isolated Ni adatom on strained Ta(110) (in-plane ε_xx = ε_yy = −3%)
functional: r2SCAN+rVV10
nearest-neighbour distance to Ta at the saddle point for the most facile hop: 2.37 Å
height above the topmost atom of the clean surface at the saddle point of the lowest-barrier hop: 1.81 Å
net Bader charge at the saddle point of the lowest-energy hopping path: -0.59 e
size of the adatom's Hirshfeld spin moment at the activated state of the easiest hop: 0.00 Bohr magnetons